Calculated properties

When a free-standing (100) slab of polar orthorhombic (Pca21) HfO2 with 6 cation layers (polar axis c, 1×2 cell, bare, 1 La for Hf and 1 F for O per 51 Å² cell, dopants in the second cation layer) is calculated with r2SCAN+rVV10 (remark: not checked against measurements), the distance between the closest pair of La and F atoms is 2.36 angstrom and the average change in bond vectors far from the dopants is 0.02 angstrom.